Simulation summary

Crystal  Symmetry  System  Method  Remark  Result  measured
ZrTiW4Mo6  C2/m  -  PET-OMat-S (machine-learned potential)  -  formation energy -0.06 eV/atom  -
ordered InP0.8As0.2  No. 160  -  PET-OMat-S (machine-learned potential)  -  lowest Γ-point phonon frequency excluding acoustic modes (imaginary reported as negative) 35.59 cm^-1; orientation-averaged phonon thermal conductivity at 300 K 30.16 W/(m·K); basal-plane (⊥ c) lattice thermal conductivity at T = 300 K 32.72 W/(m·K); lattice contribution to the c-axis thermal conductivity at 300 K 25.02 W/(m·K); mean κ_lat of the monoisotopic crystal at T = 300 K 30.27 W/(m·K)  -
HgCd3S2Te2  No. 156  -  AM05+SOC  -  theoretical E_gap 0.00 eV  -
4H-Cu  -  -  r2SCAN  -  electronic DOS in a window of about ±0.2 eV centered on the Fermi energy 0.296 states/eV per atom; unscreened plasma energy averaged over polarisation directions 8.911 eV; unscreened plasma energy in the basal plane 8.912 eV; unscreened plasma frequency along c 8.908 eV; ρ × λ (directional average) 6.747 10⁻¹⁶ Ω m²; ab-plane ρ × λ 6.614 10⁻¹⁶ Ω m²  Cu (Fm-3m): plasma energy 9.3 eV (optical constants), plasma energy 9.3 eV (bulk)
In3AlS6  Cm  +3.6% shear strain between [100] and [010]  rVV10  doubtful: the cells may differ in a second way, such as a distortion that only some of them made, so their differences needn't come from the stated change  strain energy 0.583 meV per atom; shearing stress 0.794 GPa  -
Na2ThPbSeS3  No. 6  -  SevenNet-0 (machine-learned potential)  -  K_0 34 GPa  -
TaTi2Ru3  No. 123  -  r2SCAN  -  volume per atom 14.8 Å^3/atom  -
Sc2Si3  Fdd2  -  PET-OMAD-S (machine-learned potential)  -  volume per atom 16.2 Å^3/atom  -
Ba2CaSr3F6  C2/m  -  HSE06  -  electronic DOS in a window of about ±0.4 eV centered on the Fermi energy 0.303 states/eV per atom; energy of mixing ΔE_mix (reference states: BaSrF2 and CaSrF2, both in space group R-3m) 3.508 meV per atom  -
CuAgCdGeS2Te2  No. 5  -  HSE06  -  electron effective mass m* 0.12 mₑ  -
YMgAl  Imma  -  PBEsol  -  formation energy -0.29 eV/atom  -
Al4HfTiO10  No. 38  -  HSE06  -  formation energy -3.20 eV/atom  -
Al3N2As  No. 156  -  revTPSS  -  volume per atom 13.8 Å^3/atom  -
NaGaGeO4  I-4  -  HSE06  -  theoretical E_gap 5.20 eV  -
OsRuFe2P8  C2/m  +1% uniaxial strain along [001]  HSE06  -  lowest Γ-point phonon frequency excluding acoustic modes (imaginary reported as negative) 125.1 cm^-1  -
W2MoS3Se3  No. 8  -  GFN1-xTB (tight binding)  doubtful: it relaxed to a cell whose proportions differ from the given one's by over 8%  volume per atom 17.9 Å^3/atom  -